Simulation summary

amorphous In-Zn oxide (In:Zn = 1:2), Zn atom (bonded to 4 O; 3.24 Å from the defect) at interstitial H (charge -1; as H on metal; nearest metals In at 1.9 Å, In at 1.9 Å, In at 3.1 Å, Zn at 3.1 Å and Zn at 3.2 Å); HSE06 on r2SCAN geometries (remark: such values missed their lab check; a learned potential made the glass; usually not the lowest form at this charge); ⁶⁷Zn NQCC (C_Q) -19.5 MHz
palladium monosilicide [No. 62], 0.2 at% Pd above stoichiometry; RPBE + transition-state theory with r2SCAN vibrations (remark: the same calculation in r2SCAN missed its lab check on diffusion in compounds; a lower path may exist); activation energy for net-transport (non-tracer) diffusion of whole formula units along the a axis at 300 °C 1.27 eV; log10 of the mass-transport (not tracer) diffusion coefficient of whole formula units in cm²/s at 100 °C along the a axis -23.3; log10 of the mass-transport (not tracer) diffusion coefficient of whole formula units in cm²/s at 300 °C along the a axis -17.2; log10 of the mass-transport (not tracer) diffusion coefficient of whole formula units in cm²/s at 400 °C along the a axis -15.6
unsupported defect-free monolayer hexagonal BN carrying a single nitrogen atom, at the landing position; RPBE-D3(0) on r2SCAN+rVV10 geometries; net spin magnetisation 1 μ_B
GaN (wurtzite), B content 20.8% of cation sites, fully relaxed Ga₃₈B₁₀N₄₈ supercell, one special quasi-random structure; DFT (PBEsol) (remark: not checked against measurements); clamped static relative permittivity perpendicular to the c axis 10.28; low-frequency dielectric constant for E ∥ c, clamped cell 12.85
AlN (wurtzite), Sc content 41.7% of cation sites, (0001) film, -1% biaxial strain, one Al₂₈Sc₂₀N₄₈ SQS; DFT-LDA (remark: the same calculation in r2SCAN+rVV10 missed its lab check); ε∞ (E ⊥ c) 5.55; extraordinary component of the high-frequency dielectric tensor, E ∥ c 5.87
OH-terminated amorphous SiO₂ (4.1 OH nm⁻²), reaction O-[C6H12BO2]* + MoO2Cl2 → O-MoOCl2(O[C6H12BO2])* at a full inhibitor layer of pinacolborane (bound by HBpin + H* → BC6H12O2* + H2; 2.8 per nm²), surface cell area 1.45 nm², p = 10 Pa; transition-state theory on HSE06-D3(BJ)//r2SCAN+rVV10 (remark: not checked against measurements; an unconfirmed saddle; one patch of a glass that a learned potential made; the reference layer relaxed to a lower form; the slab has a lower form; with estimated vibrations); Arrhenius activation energy for reaction from the adsorbed state (400 °C) 1.20 eV; log k (base 10, k in s⁻¹) for the surface reaction from the adsorbed state at 400 °C 3.4; log10 kr (reverse reaction, kr in s⁻¹) at 400 °C 7.0; log10 of the forward turnover frequency in s⁻¹ at 400 °C, neglecting the reverse reaction -5.9
zinc-blende GeSi [No. 216], yttrium replacing germanium, chemical potentials referenced to the elemental phases; hybrid DFT (HSE06) (remark: a hybrid suits this metal reservoir poorly; not checked against measurements); E_form (EF at midgap) 2.13 eV; most stable charge state with the Fermi level at midgap -1 e; formation energy at the VBM for charge state -1 2.67 eV
bare TiN(100), reaction [C2H5O]* + Ru(PhEt)(Et-chd) → [C2H5O]Ru(PhEt)* + Et-chd (Ru(PhEt)(Et-chd) = (1-ethyl-1,4-cyclohexadiene)(ethylbenzene)ruthenium) at a full inhibitor layer of ethanol (bound by EtOH → C2H5O* + ½ H2; 6.7 per nm²), 1.78 nm² cell, gas at 10 Pa; transition-state theory on r2SCAN+rVV10 (remark: not checked against measurements; from a constrained structure, not a true saddle; its electronic state is in doubt; with estimated vibrations); Arrhenius activation energy for reaction from the adsorbed state (250 °C) 5.85 eV; log10 of the first-order pre-exponential factor for reaction of the adsorbed species in s⁻¹ at 250 °C 13.9; log k (base 10, k in s⁻¹) for the surface reaction from the adsorbed state at 250 °C -42.4
SiH₂-Si bond cleavage on model Si(100) (edge of a Si10 cage, H caps, etchant: F⁻, solvent: water), microsolvated by 3 additional H2O, c(etchant) = 1 mol/L, direct path without an adduct; ωB97M-V/SMD//B3LYP-D4 (remark: this method missed its lab check; the change with temperature is unreliable); overall free-energy barrier ΔG‡ (80 °C, largest climb from the reactants or any earlier minimum) 105.7 kJ mol⁻¹; log10 of the per-bond transition state theory rate in s⁻¹ at 80 °C in 1 M etchant -2.8
180-degree domain wall on (112̄0) in R3c-phase LiTaO₃, the Y wall; HSE06 on r2SCAN+rVV10 geometries (remark: not checked against measurements); calculated energy band gap (of a single domain, on the supercell's k-mesh) 5.45 eV; calculated energy band gap (with the walls, on the supercell's k-mesh) 5.11 eV; VBM shift relative to a single domain 0.06 eV; ΔE_CBM (vs. single domain) -0.29 eV
SiCl₃OCH(CH₃)₂* dissociation to CH₃CH(CH₃)O* and SiCl₃* on the silicon-terminated (021) surface of C49-phase TiSi₂ (a < c < b setting); harmonic transition-state theory on RPBE//rev-vdW-DF2 (remark: a lower path, on which other bonds change too, may exist); log10 kb (s⁻¹ per site, unit coverages) at 300 °C -7.2; log10 of the reactive sticking probability at 300 °C -24.4
rutile GeO2 [P42/mnm], vacancy of O next to a vacancy of O, charge +2, atom: O with 3 Ge at 1.76 to 1.87 Å, 3.9 Å from the defect; DFT (r2SCAN) (remark: the vacancy's electrons may be shared out unevenly); O Bader charge q (ground state) -1.31 e; change in O Bader charge relative to the perfect crystal -0.02 e
Ge(100)-(2×1):H with one H per dimer atom, etch step (*Ge)2(*GeH)GeF + HCl(g) → (*Ge)(*GeH)GeClF + *GeH (HCl breaking the Ge-Ge back bond), 1.28 nm² supercell; HSE06-D3(BJ)//r2SCAN+rVV10 with a ωB97M-V cluster correction (remark: r2SCAN+rVV10 missed its lab check on barriers); E_act (adsorbed reactants → TS) 1.76 eV; ΔETS vs. isolated reactants 1.35 eV; reverse barrier 1.45 eV; overall energy barrier (largest rise from any state to a later one) 1.76 eV
elementary step SiF₂I₂* + * → SiF₂I* + I* on NbSi₂(101̄2) with Si termination; r2SCAN+rVV10//rev-vdW-DF2 (remark: not checked against measurements); surface reaction energy ΔE, each adsorbate in its own cell -1.63 eV
perovskite (SrHfO₃)_8 cell with Sc occupying 1 and Ta occupying 1 of the Hf positions, stress-free P1̄ structure, most stable ordering found, pseudocubic frame with a ≤ b ≤ c; DFT-LDA (remark: not checked against measurements); a-axis length 4.020 Å; b 4.024 Å; unit-cell edge length c 4.026 Å; volume per formula unit 65.12 Å^3; average bond angle at anions shared by neighboring octahedra 156.4 °; largest absolute difference between a cell angle and 90° 0.4 °
tetragonal perovskite barium titanium oxide, arsenic in an interstitial position; DFT (r2SCAN) (remark: the perfect host is probably unstable at 0 K); shortest As–O bond length, q = +5 1.74 Å; shortest As–O bond length, q = +4 1.81 Å; shortest As–O bond length, q = +3 1.90 Å; shortest As–O bond length, q = -1 1.76 Å